Simulation summary

Crystal; Case; Theory; Remark; Thermodynamic threshold energy at 0 K [eV]
reaction TiH2Cl2(g) + e⁻ → TiHCl2(g) + H⁻(g); -; B2GP-PLYP-D3(BJ)//ωB97X-D3(BJ); not checked against measurements; 1.70
gas-phase dissociative ionization e⁻ + guan → CH3CHNC(N(CH3)2)NCH(CH3)2⁺ + CH3 + 2 e⁻; parent molecule: the neutral radical of the N,N'-diisopropyl-2-dimethylamidoguanidinato ligand; ωB97M-V//ωB97X-D3(BJ); not checked against measurements; 8.22
gas-phase DEA channel Mo(C6H6)(CO)2 + e⁻ → Mo(CO)2⁻ + C6H6; -; B2GP-PLYP-D3(BJ)//ωB97X-D3(BJ); not checked against measurements; 1.94
the gas-phase dissociative electron attachment e⁻ + RuH2Cl2 → RuHCl2 + H⁻; -; r2SCAN-D4//ωB97X-D3(BJ); not checked against measurements; 1.86
the gas-phase dissociative electron attachment e⁻ + InMe(nBu) → In(nBu) + CH3⁻; -; ωB97M-V//ωB97X-D3(BJ); not checked against measurements; 1.13
e + MoFCl2 → Cl + MoFCl+ + 2e (dissociative ionization, gas phase); -; PBE0-D3(BJ)//ωB97X-D3(BJ); not checked against measurements; 12.79
gas-phase dissociative ionization e⁻ + RhCp(OH2) → Rh(OH2) + Cp⁺ + 2 e⁻; -; B2GP-PLYP-D3(BJ)//ωB97X-D3(BJ); "not checked against measurements; a ground state's spin is unsure"; 11.67
the gas-phase dissociative ionization e⁻ + Si(NMe2)3(OEt) → Si(NMe2)2(OEt) + NMe2⁺ + 2 e⁻; -; ωB97M-V//ωB97X-D3(BJ); "not checked against measurements; a ground state's spin is unsure; the ion is taken intact, though it has a lower isomer"; 13.20